First-principles data

Q: What does PBEsol give for Br₆Cs₂Se (space group Fm-3m) ([111] axis strained uniaxially by -2.4%) (remark: without LO-TO splitting)?
A: The highest phonon wavenumber at q = 0 (without LO–TO splitting) is 220 cm^-1.

Task: estimate the rev-vdW-DF2 result for PbSe₃Si (space group R3m).
Answer: lowest optical phonon frequency at Γ (imaginary shown as negative) 22.89 cm^-1